{"formula": "Y₄C₂SSe", "sg": "P6̄m2", "xc": "DFT (r2SCAN)", "volume [Å³ per atom]": 19.8}
{"formula": "PdNiSi2", "sg": "Cm", "xc": "hybrid DFT (HSE06)", "calculated band gap [eV]": 0.00}